First-principles data

[harmonic transition-state theory on r2SCAN+rVV10//rev-vdW-DF2] reaction Rh(cod)(Cp)* → Rh(cyclo[CH2CH2CHCHCH2CHCHCH])(Cp)* + H* on Rh(211) precovered with 1.1 (Cp) per nm², 1.78 nm² cell, cod: 1,5-cyclooctadiene (remark: the same calculation in rev-vdW-DF2 missed its lab check on clean surfaces' barriers; an adsorbate's ring lies on the surface, and has nearly left its metal; the slab's lower magnetic state isn't used; may be too fast, as any rise to the separated fragments isn't counted): log10 of the rate constant of the forward reaction in s⁻¹ at 200 °C = 7.0, log10 of the rate constant of the forward reaction in s⁻¹ at 300 °C = 8.1, log10 of the rate constant of the forward reaction in s⁻¹ at 400 °C = 8.9
[harmonic transition-state theory on optB88-vdW//rev-vdW-DF2] HI(ads) → H(ads) + I(ads) on Ru(0001) at 11.8 nm⁻² F precoverage, slab cell with a surface area of 1.02 nm² (remark: the same calculation in rev-vdW-DF2 missed its lab check on clean surfaces' barriers): log10 of the rate constant of the forward reaction in s⁻¹ at 200 °C = 7.2, log10 of the rate constant of the forward reaction in s⁻¹ at 300 °C = 8.2, log10 of the rate constant of the forward reaction in s⁻¹ at 400 °C = 9.0, log10 of the reverse rate constant in s⁻¹ at 300 °C, per site at unit coverages = 2.5
[harmonic transition-state theory on r2SCAN+rVV10//rev-vdW-DF2] reaction Ir(MeCp)(chd)* + H* → Ir(chd)* + MeCpH* on Ir(211) precovered with 5.5 H per nm², 1.82 nm² cell, MeCpH: 1-methylcyclopentadiene, chd: 1,3-cyclohexadiene (remark: the same calculation in rev-vdW-DF2 missed its lab check on clean surfaces' barriers; an adsorbate's ring lies on the surface, and has nearly left its metal; the barrier may be too low, as DFT didn't follow the whole path; a lower path may have been missed; may be too fast, as any rise to the separated fragments isn't counted): log10(k_f/s⁻¹) at 200 °C, per site at unit coverages = 6.2, log10(k_f/s⁻¹) at 300 °C, per site at unit coverages = 7.5, log10(k_f/s⁻¹) at 400 °C, per site at unit coverages = 8.4